Calculated properties

HSE06 hybrid DFT gives a pair made of Be incorporated on the Si sublattice and B incorporated on the C sublattice (Be(Si)–B(C)) in 4H-carborundum (P6₃mc, hexagonal) (4H polytype, charge -2, spin 1/2, on the hexagonal site of Si and the quasi-cubic site of C, about Cs symmetry, nucleus: C with 4 Si at 1.87 to 1.91 Å, 3.07 Å from the atom with the most spin, mean of 2 alike) an isotropic ¹³C hyperfine coupling a of 16.3 MHz, an axial ¹³C hyperfine coupling b (A∥ = a + 2b) of 3.89 MHz, a net spin on the atom (in its Voronoi cell) of 0.036 electrons, a net s spin on the atom (in its PAW sphere) of 0.003 electrons and a net p spin on the atom (in its PAW sphere) of 0.021 electrons.